DFT results

- orthorhombic intermetallic SrZn5 [Pnma]: DFT-r2SCAN enthalpy of formation -0.26 eV atom⁻¹